{"formula": "hafnon (HfSiO4)", "case": "Ir at the Si position", "xc": "DD-RSH-CAM", "nearest-neighbour Ir–O distance, charge state -5 [Å]": 1.95, "displacement of Ir from the lattice site in charge state -5 [Å]": 0.77}